| formula | symmetry | case | method | remark | result |
|---|---|---|---|---|---|
| CaMn2O8 | P-3m1, #164 | - | rVV10 | - | volume 14.5 Å³ per atom |
| AgAlTe4Ti | I-4, #82 | - | r2SCAN meta-GGA | - | mean electron mass 0.78 electron masses |
| Cu4Ag3Sn3 | P3m1 | -4.5% biaxial strain in the (0001) plane | MS-PBEl | - | calculated band gap 0.00 eV |
| RuSi | P63/mmc, #194 | - | DFT (PBEsol) | doubtful | mean Fermi velocity 2.459 10⁵ m/s |
| Al3Y2 | Cmcm, #63 | - | HISS | - | volume 22.3 Å³ per atom |
| MnCu2TeO6 | R3 | - | MS-PBEl | - | net moment 0.33 μB per atom |
| AgGa2Ta | P4/mmm, #123 | on the lattice of TaCuGa2 | PET-OMat-S (machine-learned potential) | - | shear modulus (Hill average) 90.30 GPa; Young's modulus (Hill average) 237.9 GPa; elastic constant C11 313.8 GPa; elastic constant C12 205.2 GPa; elastic constant C13 150.7 GPa; elastic constant C33 317.7 GPa |
| Au3BaNi2 | P6/mmm, #191 | - | r2SCAN meta-GGA | - | energy of formation -0.26 eV per atom |
| Br2HTl | I4/mcm, #140 | - | HSEsol | - | calculated band gap 3.31 eV |
| Ag2Se2SiTe2Zn | C2, #5 | +2% uniaxial strain along [100] | PET-MAD-S 1.6 (machine-learned potential) | - | volume 27.0 Å³ per atom |
| Ti6NiBi2 | P-62m | - | DFT (PBEsol) | without LO-TO splitting | top optical phonon 277 cm⁻¹ |
| Ge2Rh6SnTi3 | Immm, #71 | - | HSE06 hybrid DFT | - | calculated band gap 0.00 eV |